First-principles data

r2SCAN predicts that a neutral vacant Ca site in tetragonal Ca2PdH4 (space group I4/mmm, #139) (simulation box of 35 atoms) has a computed largest Eg near the Fermi energy of 0.681 eV and a computed electronic gap between occupied and empty levels of 0.000 eV.
r2SCAN gives Eu substituting for Al (site 2 of 3) in Ga5Al3N8 (space group R3m) (16.7% Eu) a net μ_spin per cell of 6.006 μB and a largest atomic spin magnetic moment of 6.184 μB.
HSE06 gives a neutral Zn-on-Cd antisite defect in hexagonal MgCdZnO3 (space group P63mc, #186) (simulation box of 48 atoms) a computed largest Eg near the Fermi energy of 2.123 eV and a computed electronic gap between occupied and empty levels of 2.123 eV.
HSE12s gives Sc2CoSiGe (space group C2/m) an average volume per atom of 16.2 A^3/atom.
LDA predicts that Ni at the P position in wurtzite-derived Mg2PN3 (on 1 of 6 sublattice sites) has a net μ_spin per cell of 1 μB and a largest atomic spin magnetic moment of 0.470 μB.
r2SCAN gives the β-TiCu3 (100) surface (8.5 Å slab) a surface energy per unit area of 1.94 J/m^2.
LDA predicts that tetragonal Y4NbN5 (space group I4, #79) (remark: doubtful: it includes the strain energy of another functional's geometry) has an E_f of -2.18 eV/atom.
LDA predicts that a neutral Si vacancy (site 1 of 3) in Ge3Si3N8 (space group Cc) (28-atom cell) has a net μ_spin per cell of 4.002 μB and a largest atomic spin magnetic moment of 0.608 μB.
OFR2 gives a neutral Y vacancy in LaYPS (space group R3m) (52-atom cell) a density of states N(E) averaged over approximately EF ± 0.4 eV of 0.315 states/eV per atom.
LDA gives Ag3Cu7 (space group P4mm) a density of states N(E) averaged over approximately EF ± 0.2 eV of 0.296 states/eV per atom.
HSE06 gives the tetragonal ZrV2Ga4 (101) surface (space group I4/mmm, #139) (8.0 Å slab) (remark: doubtful: it includes the strain energy of another functional's geometry) a surface energy per unit area of 1.67 J/m^2.
r²SCAN+D3(BJ) predicts that a neutral Zn-on-Sn antisite defect in monoclinic CdSnZn2O4 (space group Pm, #6) (32-atom cell, chemical potentials of the pure elements) (remark: doubtful: a label or description may not fit the structure that was computed) has an E_form of 0.65 eV.
HSE06 predicts that a neutral vacant Lu site in C15 LuRh2 (space group Fd-3m, #227) (Lu-rich case, periodic cell with 24 atoms) (remark: doubtful: it includes the strain energy of another functional's geometry) has an E_form of 3.02 eV.
r2SCAN predicts that triclinic CuInSnTeSe3 (space group P1, #1) has an E_f of -0.44 eV/atom.
r²SCAN-L gives a neutral vacant Se site (site 3 of 3) in trigonal ordered PtS0.8Se1.2 (space group P-3m1, #164) (60-atom cell, chemical potentials of the pure elements) (remark: doubtful: it includes the strain energy of another functional's geometry) an E_form of 1.57 eV.
HSE06 predicts that Bi at the Si position (site 3 of 6) in monoclinic ordered Sn0.3Ge0.1Si0.6 (space group Cm, #8) (on 1 of 18 sublattice sites) (remark: doubtful) has a net μ_spin per cell of 1 μB.
LDA predicts that the tetragonal ZrNi2Si2 (100) surface (space group I4/mmm, #139) (11.2 Å slab) has a computed electronic band gap of 0.00 eV.
r2SCAN gives Ca9TeSe2C9 (space group P-62m) (remark: doubtful) an electron effective mass m* of 1.24 m_0.
HSE06 gives Li substituting for Sn in Ni3Sn (space group P63/mmc) (1 in 6) a density of states N(E) averaged over approximately EF ± 0.4 eV of 0.565 states/eV per atom.
PBEsol predicts that Cd at the Ge position in L12 Ni3Ge (on 1 of 8 sublattice sites) has a substitutional energy of 2.03 eV.
PBEsol gives Bi at the Sn position (site 2 of 2) in tetragonal BeCdSn2As4 (space group I-4, #82) (on 1 of 8 sublattice sites) a substitutional energy of 1.17 eV.
PBEsol predicts that a (100) slab of Au3InGaSb (film thickness ~8 Å, plane indexed on the ordered lattice) has a density of states N(E) averaged over approximately EF ± 0.2 eV of 0.455 states/eV per atom.
LDA gives a neutral vacant Pt site (6-fold site) in rhombohedral Pt2BiSe3 (space group R-3m, #166) (48-atom cell, chemical potentials of the pure elements) (remark: doubtful: it includes the strain energy of another functional's geometry) an E_form of 1.84 eV.
MGGAC predicts that a (110) slab of LaYInGa (around 8 angstroms thick, outermost indium swapped out for lead) has a density of states N(E) averaged over approximately EF ± 0.2 eV of 0.645 states/eV per atom.
LDA gives a neutral vacant Co site (site 2 of 2) in tetragonal Co3CuAl4 (space group P4/mmm, #123) (simulation box of 32 atoms) a density of states N(E) averaged over approximately EF ± 0.4 eV of 0.435 states/eV per atom.
mBEEF predicts that the tetragonal NaBGeO4 (100) surface (space group I-4, #82) (9.6 Å slab) has a valence band maximum below the vacuum level of 6.74 eV.
LDA gives the (10-10) surface of MgIn2P2 (space group P63/mmc) (6.8 Å film) an electron work function of 4.88 eV.
PBEsol gives Ge at the Ga position in hexagonal MnCuGa (space group P-62m, #189) (on 1 of 9 sublattice sites) (remark: doubtful) a net μ_spin per cell of 26.5 μB.
r2SCAN predicts that the hexagonal CrPt3 (0001) surface (space group P63/mmc, #194) (11.2 Å slab) has a surface energy per unit area of 1.73 J/m^2.
r2SCAN predicts that the (100) surface of In2AlAsSb2 (space group I-4m2) (4.4 Å film) has a valence band maximum below the vacuum level of 5.09 eV.
PBEsol predicts that As at the S position (3-fold site) in monoclinic HfSnS2Se2 (space group C2, #5) (on 1 of 8 sublattice sites) has a density of states N(E) averaged over approximately EF ± 0.4 eV of 0.188 states/eV per atom.
BEEF-vdW gives Ca2AlGa3B4O14 (space group R3) (remark: doubtful: it includes the strain energy of another functional's geometry) an E_mix (ref. CaAl2B2O7 and CaGa2B2O7, both R-3c) of -0.325 meV per atom.